Simulation summary

- tetragonal Cs2CuAuCl6(100) slab [I4/mmm, #139], 3.6 Å film: hybrid DFT (HSE06) average nearest-neighbor distance 2.495 Å, film thickness measured between the outermost atomic centers 3.231 Å, shortest interatomic distance 2.099 Å
- cubic MgScZrIr [F-43m, #216]: DFT (PBEsol) (remark: without LO-TO splitting) highest-frequency Γ mode without LO–TO splitting 306 cm^-1